Computed values

compound; case; theory; remark; result
interstitial F at the coincidence interface of Al3Sc(111) with Ti-terminated TiN(111); one solute atom per 0.87 nm², matched at 1:4 surface cells, rotated by 0°, TiN strained by -3.4% and -3.4%; r2SCAN; "not checked against measurements; an idealized interface, with no sites tried inside the TiN; the conductor would break within itself first"; E_FS^seg, bulk Al3Sc interstitial site to Al3Sc fracture surface (negative if bound) -2.56 eV
N_O in amorphous In-Ga oxide (In:Ga = 1:1); at an O site with original bond lengths of 1.90 and 1.92 Å (Ga–O) and 2.24 Å (In–O); HSE06; "a learned potential made the glass; not checked against measurements, and a related check on crystals missed; the RPA puts such levels lower in energy; one site in one model; may include the glass's own relaxation; includes a lasting rearrangement of the glass"; (+/-) CTL below the CBM 0.72 eV
antipolar o-Hf0.5Zr0.5O2 (100) film (Pbca, freestanding, 6 cation layers thick); uncapped, strained +1.5% along both in-plane axes, Hf and Zr each occupying every other cation plane, face indexed on a 10.0 × 5.2 × 5.1 Å lattice; r2SCAN+rVV10; not checked against measurements; "surface energy σ (mean of both faces, relative to the equally strained crystal) 2.13 J/m²; energy relative to the unstrained bulk monoclinic (P21/c) phase 648.1 meV per cation; relative energy of the identically strained bulk counterpart (unstrained monoclinic P21/c bulk taken as zero) 41.4 meV per cation; absolute difference in E_vac between the top and bottom surfaces 0.00 eV"
loss of one H atom from adsorbed CH3CH(CH3)OH to the Rh(111) surface, leaving CH3CH(CH2)OH* and H*, at a CO precoverage of 9.9 per nm²; supercell area of 1.01 nm²; r2SCAN+rVV10//rev-vdW-DF2; "the same calculation in rev-vdW-DF2 missed its lab check on clean surfaces' barriers; any barrier to entering the layer is left out; the slab's lower magnetic state isn't used"; E_TS relative to the gas-phase reactant -0.29 eV
gas-phase dissociation HfCpF⁻ → HfF⁻ + Cp; -; ωB97M-V//ωB97X-D3(BJ); not checked against measurements; E_diss at 0 K 4.80 eV
gaseous IrFCl3; name: trichlorofluoroiridium; ωB97M-V//ωB97X-D3(BJ); -; 2S+1 (ground state) 4
amorphous In-Zn oxide (In:Zn = 1:3); O atom (neighbours Zn at 2.04 Å (which has 4 O), In at 2.15 Å (5 O), In at 2.18 Å (5 O), In at 2.26 Å (6 O)), defect-free, quenched sample 4, 1 eV broadening, energy scale calibrated to ZnO's measured peak; r2SCAN with a full core hole; "such values missed their lab check; a learned potential made the glass"; "rising-edge energy at 0.25 Mb in the O K-edge absorption spectrum 532.01 eV; centroid energy of the O K-edge absorption spectrum between 528 and 548 eV 538.12 eV; oxygen K-edge absorption peak energy (1st of 3 peaks) 533.6 eV; E_peak (O K-edge XAS, 2nd of 3 peaks) 537.3 eV; position of the 3rd of 3 oxygen K-edge X-ray absorption peaks 546.9 eV"
gas-phase reaction Zr(allyl)Cl3 → ZrCl3 + allyl; -; ωB97M-V//PBE0-D3(BJ); not checked against measurements; "bond dissociation energy at 298 K (as an enthalpy) 263.7 kJ mol⁻¹; reaction Gibbs free energy at 298 K and 1 bar 213 kJ mol⁻¹; reaction Gibbs free energy at 500 K and 1 bar 179 kJ mol⁻¹; reaction Gibbs free energy at 700 K and 1 bar 144 kJ mol⁻¹"
amorphous InGaZnO4 (a-InGaZnO4); "Zn atom (neighbours O at 2.00, 2.09, 2.09 and 2.17 Å; H at 1.71 Å; nearest metal In at 3.01 Å; 1.71 Å from the defect) at an O vacancy holding two H (charge 0; as two H on metals; the missing O was bonded to 2 Ga and 1 Zn; nearest metals Ga at 1.9 Å, Zn at 2.1 Å, Ga at 2.5 Å, Ga at 3.1 Å and Zn at 3.4 Å)"; HSE06 on r2SCAN geometries; "such values missed their lab check; a learned potential made the glass"; "⁶⁷Zn NQCC (C_Q) 14.9 MHz; quadrupolar asymmetry 0.80"
chlorine-terminated silicon (111) surface (one Cl per topmost atom) after replacing 5.2 chlorine atoms per square nanometer with fluorine; recoil ejection of F from the surface, F atom 0.45 Å below the topmost atom, with 1 F-Si bond to the surface, 6.719 eV recoil along the outward surface normal, 1.15 nm² cell, 0 K, single trajectory; r2SCAN molecular dynamics; -; "maximum restoring force F_max on F 4.30 eV/Å; height of the F atom above its initial position when the force peaks 0.45 Å; zenith angle of the direction of travel as the ejected F clears the surface 1 deg; parallel kinetic energy E_∥ of F on clearing the surface 0.00 eV; slab kinetic energy as the F atom clears the surface 0.26 eV; max. displacement in the slab as the F gets clear 0.56 Å"
gaseous WO2Me2⁺; doublet, cation of: dimethyldioxotungsten; ωB97X-D3(BJ); -; "lowest integrated Hirshfeld spin density on a single CH3 ligand 0.05; highest Hirshfeld-integrated spin density on a single methyl ligand 0.68"
wurtzite Al0.75Sc0.25N doped with Zr (6.25% of cation sites), charge-compensated by cation vacancies (2.08% of cation sites); (0001) growth plane, -1% biaxial strain, disorder represented by a single quasi-random Al32Sc12Zr3N48 supercell; PBEsol; the same calculation in r2SCAN+rVV10 missed its lab check; piezoelectric coupling coefficient k_t^2 20.1 %